Calculations on a neutral indium vacancy (6-fold site) in Ni2In3 (space group No. 164) (30 atoms per supercell) with GGA-PBE yield a mean outward relaxation of the nearest neighbours around the defect of 0.074 angstrom and a maximum change in position of a host atom of 0.238 angstrom. With r²SCAN, we obtain for a neutral osmium vacancy in hcp osmium (36 atoms per supercell) a mean outward relaxation of the nearest neighbours around the defect of -0.001 angstrom and a maximum change in position of a host atom of 0.025 angstrom.